We ran PBEsol on LaAuZn [Pnma] (on the lattice of CaAuZn) and found that its density of states within about 0.4 eV of the Fermi level is 0.657 states/eV per atom.
When tetragonal RuScNa₂O₆ [P4/mmm, #123] (ordering with P4/mmm symmetry, 67% of pairs unlike) is calculated with PBEsol, the density of states within about 0.4 eV of the Fermi level is 0.444 states/eV per atom, the spin polarisation near the Fermi level is 17.55 % and the largest spin moment on one atom is 0.207 μB.
We ran PBEsol on Ta11NbCr4 [Pm-3m] (+2% uniaxial strain along [111]) and found that its density of states within about 0.4 eV of the Fermi level is 1.205 states/eV per atom, its energy relative to the unstrained cell is 2.383 meV/atom and its uniaxial stress, positive in tension is 2.554 GPa.
When tetragonal Al₃Ni₂Cr [P4/mmm, #123] (+2% (001) biaxial strain, out-of-plane dimension fixed) is calculated with r2SCAN (remark: not the ground state), the density of states within about 0.4 eV of the Fermi level is 0.481 states/eV per atom, the largest spin moment on one atom is 2.850 μB, the energy relative to the unstrained cell is 9.859 meV/atom and the mean in-plane stress, positive in tension is 6.055 GPa.
We ran r2SCAN on rhombohedral Nb₄Ta₃C₂N₅ [R3m, #160] and found that its density of states within about 0.4 eV of the Fermi level is 0.366 states/eV per atom.
When hexagonal AlNb₂ZrC₂ [P6₃/mmc, #194] is calculated with PBEsol, the density of states within about 0.4 eV of the Fermi level is 0.301 states/eV per atom.
When CuAgSi4Sb6 [Cm] is calculated with PBEsol, the density of states within about 0.4 eV of the Fermi level is 0.201 states/eV per atom.
When Pb2VMo2Se10 [P-3m1] (on the lattice of Sn2VMo2Se10) is calculated with r2SCAN+rVV10, the density of states within about 0.4 eV of the Fermi level is 0.743 states/eV per atom, the spin polarisation near the Fermi level is 19.08 % and the largest spin moment on one atom is 1.590 μB.
When V4Rh4As3P [Pm] is calculated with PBEsol, the density of states within about 0.4 eV of the Fermi level is 0.730 states/eV per atom, the spin polarisation near the Fermi level is 25.80 % and the largest spin moment on one atom is 0.876 μB.
When tetragonal CuZn₃Ir₄V₄ [I4mm, #107] is calculated with PBEsol, the density of states within about 0.4 eV of the Fermi level is 0.419 states/eV per atom.
We ran PBEsol on tetragonal Fe₃B [I4̄2m, #121] (under biaxial strain of +3% in the (001) plane) and found that its density of states within about 0.4 eV of the Fermi level is 0.863 states/eV per atom, its spin polarisation near the Fermi level is -0.17 %, its largest spin moment on one atom is 1.977 μB, its energy relative to the unstrained cell is 23.21 meV/atom and its mean in-plane stress, positive in tension is 12.78 GPa.
When tetragonal AlIrO₄ [I4₁md, #109] (at 10 GPa) is calculated with MS-B86bl, the density of states within about 0.4 eV of the Fermi level is 0.291 states/eV per atom.
We ran r2SCAN on Mo4Au3O12 [Im-3] (+2% biaxial strain in the (001) plane, other dimensions held) and found that its density of states within about 0.4 eV of the Fermi level is 0.287 states/eV per atom, its energy relative to the unstrained cell is 13.90 meV/atom and its mean in-plane stress, positive in tension is 9.237 GPa.
We ran PBEsol on orthorhombic In₅FeZr₆ [Immm, #71] and found that its density of states within about 0.4 eV of the Fermi level is 0.821 states/eV per atom, its spin polarisation near the Fermi level is 5.36 %, its shear modulus (Hill average) is 46.15 GPa, its Young's modulus (Hill average) is 120.8 GPa, its largest spin moment on one atom is 1.948 μB and its Poisson's ratio (Hill average) is 0.309.
When monoclinic NbZrSe₃Te [Pm, #6] (under biaxial strain of +3% in the (001) plane) is calculated with r2SCAN+rVV10, the density of states within about 0.4 eV of the Fermi level is 0.563 states/eV per atom, the energy relative to the unstrained cell is 18.03 meV/atom and the mean in-plane stress, positive in tension is 3.538 GPa.
We ran optB88-vdW on W10O29 [P2/m] and found that its density of states within about 0.4 eV of the Fermi level is 0.110 states/eV per atom.
When Cd5S2Se2Te [P-1] is calculated with HSEsol, the density of states within about 0.4 eV of the Fermi level is 0.061 states/eV per atom.
We ran LDA on orthorhombic Pd₃Ir₃ScY₅ [Imm2, #44] and found that its density of states within about 0.4 eV of the Fermi level is 0.515 states/eV per atom.
When PbSnO3 [Fd-3m] (at 4 GPa) is calculated with LDA, the density of states within about 0.4 eV of the Fermi level is 0.589 states/eV per atom.
We ran r2SCAN on Li3MgRh4Zn4 [Cm] and found that its density of states within about 0.4 eV of the Fermi level is 0.409 states/eV per atom, its shear modulus (Hill average) is 40.13 GPa, its Young's modulus (Hill average) is 107.4 GPa, its Poisson's ratio (Hill average) is 0.338, its longitudinal speed of sound in a polycrystal is 4.702 km/s and its transverse speed of sound in a polycrystal is 2.328 km/s.
When Ru11Si5 [Pm-3m] is calculated with PBEsol, the density of states within about 0.4 eV of the Fermi level is 0.884 states/eV per atom, the spin polarisation near the Fermi level is -10.46 % and the largest spin moment on one atom is 0.685 μB.
When orthorhombic Fe₅Mn₄Si₃ [Imm2, #44] is calculated with r2SCAN, the density of states within about 0.4 eV of the Fermi level is 0.600 states/eV per atom, the spin polarisation near the Fermi level is -28.28 % and the largest spin moment on one atom is 3.216 μB.
When MnZn [P4/mmm] (spins up-up-down) is calculated with LDA, the density of states within about 0.4 eV of the Fermi level is 1.073 states/eV per atom, the spin polarisation near the Fermi level is -14.58 %, the largest spin moment on one atom is 2.768 μB and the energy relative to the parallel start is 114.2 meV per Mn atom. In experiments on Mn0.50Zn0.50 (alloy, β1, CsCl type, Pm-3m), the ordered moment is 3.4 μB (for Mn, canted, total Mn moment, neutron diffraction).
When monoclinic Zn₁₀Au₃RhMg₂ [Cm, #8] is calculated with r2SCAN, the density of states within about 0.4 eV of the Fermi level is 0.300 states/eV per atom.